According to LDA, TiV3Mo4Pd4 (I4mm) (remark: doubtful: it includes the strain energy of another functional's geometry) has a ΔE_mix vs. P4/nmm VMoPd and P4/nmm TiMoPd of -4.194 meV atom⁻¹.